MeOH adsorbed on GaN(0001), with three F for every four top Ga atoms, molecular adsorption, coverage 0.95 nm⁻² by r²SCAN+rVV10 (remark: the slab has an unscreened polarization field; a bond of the surface opens) => shortest bond from adsorbate O to surface Ga 1.92 Å, shortest O-H···F hydrogen bond length, from adsorbate H to acceptor F 1.59 Å, largest Δd(C-O) on adsorption 0.040 Å, largest Δd(O-H) on adsorption 0.036 Å, largest Δd(C-H) on adsorption -0.008 Å
H2O2 adsorbed on the hydroxylated (010) surface of β-Ga2O3 bearing 5.8 terminal OH/nm² and 5.8 bridging OH/nm², molecular adsorption, coverage 0.73 nm⁻² by r²SCAN+rVV10 => shortest bond from adsorbate O to surface Ga 2.25 Å, shortest H···O hydrogen-bond distance in O-H···O, adsorbate as donor 1.73 Å, largest Δd(O-H) on adsorption 0.032 Å, largest Δd(O-O) on adsorption 0.008 Å